Simulation summary

[r2SCAN] Y2NiCu (110) in #225: ΔE_ads of hydrogen calculated with this attempt's density functional = -0.84 eV